Simulation summary

According to r2SCAN+rVV10 with HSE06 band edges, a TaSi2 (10-10) [P6_422]/SiO2 (01-11) [P3_221] stack, fit 2 (remark: this method failed a lab check: a barrier's change between two metals on one substrate) has an electron injection barrier of 3.11 eV and a hole injection barrier of 4.75 eV. According to r2SCAN+rVV10 with HSE06 band edges, a ZrB2 (0001) [P6/mmm]/ZnSe (111)A [F-43m] stack, fit 3 (remark: this method failed a lab check: a barrier's change between two metals on one substrate) has an electron injection barrier of 0.299 eV and a hole injection barrier of 2.04 eV. At the r2SCAN+rVV10 with HSE06 band edges level, ZnSe (110) [F-43m] on NiFe2O4 (100) [Imma] [spinel (110)] shows a valence band offset of ZnSe with respect to NiFe2O4 of 0.580 eV and a conduction band offset of ZnSe with respect to NiFe2O4 of 0.408 eV. According to r2SCAN+rVV10, Mo (110) [Im-3m] deposited on Lu2Si2O7 (010) [C2/m], fit 2 has a shortest distance across the interface of 2.25 angstrom and an interface dipole barrier of 2.49 eV. According to r2SCAN+rVV10 with HSE06 band edges, SrCaSn (001) [Pnma] on Bi2GeO5 (110) [Cmc2_1] has a valence band offset of SrCaSn with respect to Bi2GeO5 of 3.55 eV and a conduction band offset of SrCaSn with respect to Bi2GeO5 of 0.635 eV. According to r2SCAN+rVV10, HfZrO4 (001) [P-1] [baddeleyite (001)] deposited on HfO2 (010) [Pbca] has an ideal work of separation (W_sep) of 3.40 J/m2, a shortest distance across the interface of 2.03 angstrom and an interface dipole barrier of 0.194 eV. At the r2SCAN+rVV10 level, ZrAl3 (001) [I4/mmm] deposited on TiAl3 (001) [I4/mmm] shows an ideal work of separation (W_sep) of 3.29 J/m2, a shortest distance across the interface of 2.59 angstrom and a Φ(ZrAl3) − Φ(TiAl3) of -0.0737 eV. According to r2SCAN+rVV10, Mo (110) on a ZrO2 (110) (polar orthorhombic hafnia type) substrate has an interfacial distance of 1.66 angstrom.